First-principles data

Zr2VAl3 (space group P63/mmc, #194) by DFT (r2SCAN) -> net magnetic moment μ 0.00 μB per atom